Calculated properties

| crystal | symmetry | case | functional | interatomic distance d_Be–O from the defect Be, averaged over 3 adjacent O atoms [Å] | length of the defect's S-O bond [Å] |
|---|---|---|---|---|---|
| beta-Ga2O3 | C2/m | Be on Ga's site next to S on O's site, charge +1, at a 4-fold site of Ga and a 3-fold site of O, C1 symmetry | HSE06 at r²SCAN's lattice | 1.623 | 1.690 |